Simulation summary

| crystal | symmetry | case | method | remark | result |
|---|---|---|---|---|---|
| BaO₃Pd | P6₃mc | under uniaxial strain of -2.4% in the [112̄0] direction | PBEsol | - | strain energy 2.908 meV atom⁻¹; σ (uniaxial, tension positive) -2.685 GPa |
| TiPtAuCu | I-4m2 | - | PBEsol | doubtful | basal-plane resistivity due to electron-phonon scattering at room temperature 47.99 μΩ·cm; phonon-limited resistivity along the c axis at room temperature 84.23 μΩ·cm; λ_e-ph 0.208; conduction-electron mean free path at room temperature 10.72 nm |
| Co₄MoTi₆W | I4/mmm | - | optB88-vdW | - | E_form -0.31 eV atom⁻¹ |
| InLiSe₃Zn | P1 | - | HSE06 | - | volume per atom 25.2 Å³/atom |
| GeRuSi₂Y | Fmm2 | - | PBEsol+DMFT | - | largest persistent d-electron local moment in the paramagnet 0.000 μ_B; largest unscreened (instantaneous) d-shell local moment 1.386 μ_B; mass enhancement m*/m 1.036 |
| As₂Nb₃P₂Ta | Cm | -1.2% biaxial strain parallel to (001) | PBEsol | without LO-TO splitting | highest-frequency Γ mode without LO–TO splitting 405 cm⁻¹ |
| δ1-molybdenum mononitride | - | strained +2.4% in shear between [112̄0] and [0001] | r2SCAN | - | wavenumber of the lowest-lying optical phonon at the Brillouin zone centre (negative if imaginary) 468.3 cm⁻¹ |
| Ag₃HfNaS₄ | P4̄3m | strained +2.25% in shear between [001] and [110] | HSE06 | - | calculated bandgap energy 2.39 eV |
| LuOs2Al2B | P4/mmm | - | HSE06 | - | E_form -0.56 eV atom⁻¹ |
| Al₃GaN₄ | P4̄3m | +1.5% (001) biaxial strain, out-of-plane dimension fixed | PET-MAD-S 1.6 (machine-learned potential) | - | strain energy 6.502 meV atom⁻¹; average in-plane stress (tensile positive) 6.293 GPa |
| Al₂Co₃Mo₃ | R32 | at a pressure of 4 GPa | HSE06 | - | density of states N(E) averaged over approximately E_F ± 0.2 eV 0.614 states/eV per atom |
| GaInNa₂Se₄ | I4̄ | - | HSE06 | - | calculated bandgap energy 2.57 eV |